Computed values

The reaction Si-N + H2 → Si-H + H-N of one molecule with one Si-N bond in Si<sub>46</sub>N<sub>32</sub>C<sub>26</sub>H<sub>28</sub> model of a-SiCN:H at 21 at% H (at one 1.74 Å bond picked as typical, with the attacked Si bonded to 2 N and 2 C, and the leaving N to 3 Si at angles of 90° and 129° to the bond, in the product) was studied in r2SCAN+rVV10 (remark: the glass is a bond-switching model; other bonds change too; the attacked bond doesn't fully break), where its q<sub>Bader</sub>(attacked Si) equals 2.93 e, its net atomic charge of the leaving N from Bader analysis equals -2.04 e, its Bader charge on the attacking H atom of the molecule equals -0.76 e and its Bader charge of the transferred hydrogen equals 0.43 e.

a Ge_2Si≡Ge• centre near the interface of SiO<sub>2</sub> on relaxed Si<sub>0.25</sub>Ge<sub>0.75</sub>(001) (0.5 Å into the Si0.25Ge0.75 from interface 2, total charge 0, reaction: Ge-H + H2O → Ge-OH + H2) was studied in HISS (remark: one path at one site in one model; not checked against measurements), where its forward activation energy equals 2.20 eV.